Computed values

tetragonal (P42/nmc) Hf0.5Zr0.5O2 with uncompensated vacancies on 6.25% of the O sites, stress-free, one quasi-random Hf16Zr16O60 cell
functional: r²SCAN+rVV10
Hf effective coordination number: 6.5
average bond length of Hf: 2.133 Å
Zr effective coordination number: 6.2
average bond length of Zr: 2.161 Å
O effective coordination number: 3.4
average bond length of O: 2.146 Å

HfO$_2$, polar orthorhombic phase (Pca21), (101) film, +2% epitaxial strain
functional: r²SCAN+rVV10
Hf effective coordination number: 6.7
average bond length of Hf: 2.143 Å
O effective coordination number: 3.4
average bond length of O: 2.143 Å

Ruddlesden-Popper Sr3Ti2O7 with 1 Hf for Ti in 2 formula units, stress-free, space group C2
functional: r²SCAN+rVV10
remark: not checked against measurements
effective coordination number (ECoN) of Hf: 6
Δr$_{max}$(Hf) from the ideal site: 0.03 Å
average Ti bond length: 1.957 Å
minimum Ti bond distance d$_{min}$: 1.930 Å
effective coordination number (ECoN) of Ti: 6
Δr$_{max}$(Ti) from the ideal site: 0.07 Å

SrHfO$_3$ in its perovskite form, biaxially strained (001) film, ε = -3%, space group I4/mcm
functional: r²SCAN+rVV10
remark: not checked against measurements
effective coordination number (ECoN) of Hf: 6
Δr$_{max}$(Hf) from the ideal site: 0.00 Å
Δr$_{max}$(O) from the ideal site: 0.50 Å

perovskite cell of 4 SrTiO$_3$ units with 1 of its titanium atoms replaced by hafnium, epitaxial (111) film, +2% in-plane biaxial strain, P1 symmetry
functional: r²SCAN+rVV10
remark: not checked against measurements; for one orientation of the dopants
effective coordination number (ECoN) of Hf: 6
Δr$_{max}$(Hf) from the ideal site: 0.04 Å
average Ti bond length: 1.951 Å
minimum Ti bond distance d$_{min}$: 1.851 Å
effective coordination number (ECoN) of Ti: 5.5
Δr$_{max}$(Ti) from the ideal site: 0.17 Å

SrHfO$_3$ (perovskite, 8 f.u.) with 1 Al-for-Hf and 1 Ta-for-Hf substitutions, lowest in energy of the arrangements tried, relaxed to σ$_{ij}$ = 0, P$\bar{1}$ space group
functional: r²SCAN+rVV10
remark: not checked against measurements
effective coordination number (ECoN) of Hf: 6
Δr$_{max}$(Hf) from the ideal site: 0.00 Å
average Ta bond length: 1.989 Å
minimum Ta bond distance d$_{min}$: 1.986 Å
effective coordination number (ECoN) of Ta: 6
Δr$_{max}$(Ta) from the ideal site: 0.00 Å

monoclinic Hf$_{0.5}$Zr$_{0.5}$O$_2$ (P21/c) missing 1.56% of its O atoms, with the resulting vacancies uncompensated, no applied stress, one SQS realization with cell contents Hf$_{16}$Zr$_{16}$O$_{63}$
functional: r²SCAN+rVV10
Hf effective coordination number: 6.7
average bond length of Hf: 2.129 Å
Zr effective coordination number: 6.5
average bond length of Zr: 2.137 Å
O effective coordination number: 3.4
average bond length of O: 2.133 Å

perovskite SrHfO3 with 1 Si for Hf in 8 formula units, stress-free, space group R-3
functional: r²SCAN+rVV10
remark: not checked against measurements
effective coordination number (ECoN) of Hf: 5.9
Δr$_{max}$(Hf) from the ideal site: 0.00 Å
average Si bond length: 1.867 Å
minimum Si bond distance d$_{min}$: 1.867 Å
effective coordination number (ECoN) of Si: 6
Δr$_{max}$(Si) from the ideal site: 0.00 Å

perovskite cell of 8 SrTiO$_3$ units with 2 of its titanium atoms replaced by hafnium, one quasi-random cell, stress-free, space group Cc
functional: r²SCAN+rVV10
remark: not checked against measurements; functionals give different space groups
effective coordination number (ECoN) of Hf: 6
Δr$_{max}$(Hf) from the ideal site: 0.02 Å
average Ti bond length: 1.950 Å
minimum Ti bond distance d$_{min}$: 1.847 Å
effective coordination number (ECoN) of Ti: 5.7
Δr$_{max}$(Ti) from the ideal site: 0.14 Å

CaHfO$_3$ in its perovskite form, Pnma phase, (110) film biaxially strained by -2%
functional: r²SCAN+rVV10
remark: not checked against measurements
effective coordination number (ECoN) of Hf: 6
Δr$_{max}$(Hf) from the ideal site: 0.00 Å
Δr$_{max}$(O) from the ideal site: 0.65 Å

tetragonal (P42/nmc) Hf0.5Zr0.5O2 with N on 1.56% of the anion sites and F on 1.56% of the anion sites, no applied stress, one SQS realization with cell contents Hf$_{16}$Zr$_{16}$O$_{62}$NF
functional: r²SCAN+rVV10
Hf effective coordination number: 6.6
average bond length of Hf: 2.136 Å
Zr effective coordination number: 6.6
average bond length of Zr: 2.153 Å
O effective coordination number: 3.3
average bond length of O: 2.144 Å

Hf$_{0.5}$Zr$_{0.5}$O$_2$, polar orthorhombic phase (Pca21), epitaxially strained to the (001) plane of the polar phase at 0% biaxial strain, in its own lowest-energy orientation, single Hf$_{16}$Zr$_{16}$O$_{64}$ SQS
functional: r²SCAN+rVV10
Hf effective coordination number: 6.8
average bond length of Hf: 2.133 Å
Zr effective coordination number: 6.8
average bond length of Zr: 2.145 Å
O effective coordination number: 3.4
average bond length of O: 2.138 Å

polar orthorhombic (Pca21) Hf0.5Zr0.5O2 with Se on 3.12% of the anion sites, no applied stress, one SQS realization with cell contents Hf$_{16}$Zr$_{16}$O$_{62}$Se$_2$
functional: r²SCAN+rVV10
Hf effective coordination number: 6.6
average bond length of Hf: 2.136 Å
Zr effective coordination number: 6.5
average bond length of Zr: 2.156 Å
O effective coordination number: 3.4
average bond length of O: 2.142 Å

rutile (001) TiO$_2$/HfO$_2$ SL, (m, n) = (2, 1) cation layers, stress σ = 0, space group P21/c
functional: r²SCAN+rVV10
remark: not checked against measurements; the rutile cell can't hold a distortion that may lower it; functionals give different space groups
effective coordination number (ECoN) of Hf: 6
Δr$_{max}$(Hf) from the ideal site: 0.00 Å
Δr$_{max}$(O) from the ideal site: 0.08 Å

perovskite cell of 8 BaTiO$_3$ units with 7 of its titanium atoms replaced by hafnium, one quasi-random cell, stress-free, space group Pm-3m
functional: r²SCAN+rVV10
remark: not checked against measurements
effective coordination number (ECoN) of Hf: 6
Δr$_{max}$(Hf) from the ideal site: 0.00 Å
average Ti bond length: 2.011 Å
minimum Ti bond distance d$_{min}$: 2.011 Å
effective coordination number (ECoN) of Ti: 6
Δr$_{max}$(Ti) from the ideal site: 0.00 Å

tetragonal (P42/nmc) Hf0.5Zr0.5O2 with uncompensated vacancies on 3.12% of the O sites, clamped to the polar phase's (111) plane at +2% biaxial strain, in its own lowest orientation, one quasi-random Hf16Zr16O62 cell
functional: r²SCAN+rVV10
remark: the tetragonal cell is distorted, and is tetragonal only on average
Hf effective coordination number: 6.3
average bond length of Hf: 2.122 Å
Zr effective coordination number: 6.3
average bond length of Zr: 2.154 Å
O effective coordination number: 3.3
average bond length of O: 2.139 Å

ferroelectric orthorhombic (Pca2_1) Hf$_{0.75}$Zr$_{0.25}$O$_2$ with 3.12% uncompensated oxygen vacancies (per O site), no applied stress, one SQS realization with cell contents Hf$_{24}$Zr$_8$O$_{62}$
functional: r²SCAN+rVV10
Hf effective coordination number: 6.7
average bond length of Hf: 2.129 Å
Zr effective coordination number: 6.2
average bond length of Zr: 2.142 Å
O effective coordination number: 3.4
average bond length of O: 2.131 Å

polar orthorhombic (Pca21) Hf0.75Zr0.25O2, stress-free, one quasi-random Hf24Zr8O64 cell
functional: r²SCAN+rVV10
Hf effective coordination number: 6.8
average bond length of Hf: 2.133 Å
Zr effective coordination number: 6.8
average bond length of Zr: 2.144 Å
O effective coordination number: 3.4
average bond length of O: 2.134 Å

ferroelectric orthorhombic (Pca2_1) HfO$_2$ with 3.12% uncompensated oxygen vacancies (per O site), Hf$_{32}$O$_{62}$ supercell, zero stress
functional: r²SCAN+rVV10
Hf effective coordination number: 6.6
average bond length of Hf: 2.129 Å
O effective coordination number: 3.4
average bond length of O: 2.127 Å

perovskite-type SrHfO$_3$ in which gallium replaces 1 of the hafnium atoms and fluorine replaces 1 of the oxygen atoms in 8 formula units, most stable arrangement identified, P1 cell fully relaxed at 0 GPa
functional: r²SCAN+rVV10
remark: not checked against measurements
effective coordination number (ECoN) of Hf: 6
Δr$_{max}$(Hf) from the ideal site: 0.12 Å
average Ga bond length: 1.997 Å
minimum Ga bond distance d$_{min}$: 1.920 Å
effective coordination number (ECoN) of Ga: 5.7
Δr$_{max}$(Ga) from the ideal site: 0.13 Å

N-doped m-HfO$_2$ (P21/c), 9.38% of anion sites substituted, with 4.69% compensating O vacancies, Hf$_{32}$O$_{55}$N$_6$ supercell, zero stress
functional: r²SCAN+rVV10
Hf effective coordination number: 6.5
average bond length of Hf: 2.126 Å
O effective coordination number: 3.4
average bond length of O: 2.127 Å
N effective coordination number: 3.8
average bond length of N: 2.132 Å

perovskite BaTiO3 with 3 Hf for Ti in 8 formula units, one quasi-random cell, stress-free, space group Cm
functional: r²SCAN+rVV10
remark: not checked against measurements
effective coordination number (ECoN) of Hf: 6
Δr$_{max}$(Hf) from the ideal site: 0.05 Å
average Ti bond length: 1.939 Å
minimum Ti bond distance d$_{min}$: 1.843 Å
effective coordination number (ECoN) of Ti: 4.9
Δr$_{max}$(Ti) from the ideal site: 0.21 Å

antipolar orthorhombic (Pbca) Hf0.5Zr0.5O2 with S on 3.12% of the anion sites, no applied stress, one SQS realization with cell contents Hf$_{16}$Zr$_{16}$O$_{62}$S$_2$
functional: r²SCAN+rVV10
Hf effective coordination number: 6.7
average bond length of Hf: 2.142 Å
Zr effective coordination number: 6.7
average bond length of Zr: 2.158 Å
O effective coordination number: 3.4
average bond length of O: 2.145 Å

monoclinic Hf$_{0.25}$Zr$_{0.75}$O$_2$ (P21/c) missing 6.25% of its O atoms, with the resulting vacancies uncompensated, no applied stress, one SQS realization with cell contents Zr$_{24}$Hf$_8$O$_{60}$
functional: r²SCAN+rVV10
Hf effective coordination number: 6.8
average bond length of Hf: 2.129 Å
Zr effective coordination number: 6.2
average bond length of Zr: 2.136 Å
O effective coordination number: 3.4
average bond length of O: 2.135 Å